DFT results

Within r2SCAN meta-GGA, NaPtPS4 [I4/mcm] is found to have a lowest optical phonon at the zone centre (negative if imaginary) of 56.90 cm⁻¹, a mean electronic relative permittivity of 4.949 and a long-wavelength refractive index (mean over directions) of 2.225.
AlBP<sub>2</sub> [No. 156] (uniaxially strained by +2% along [11-20], zero transverse strain) was studied in r2SCAN meta-GGA, where its mean distance to the nearest neighbour equals 2.092 Å, its shortest distance from Al to its first shell of neighbours equals 2.269 Å and its longest distance from Al to its first shell of neighbours equals 2.381 Å.
Cs2Rb2OIBr [I4mm] was studied in DFT (PBEsol), where its volume equals 39.9 Å³/atom.
Within DFT (PBEsol), Ge3TiO8 [P2/m] (on the lattice of Ge3SiO8) is found to have a calculated band gap of 1.52 eV.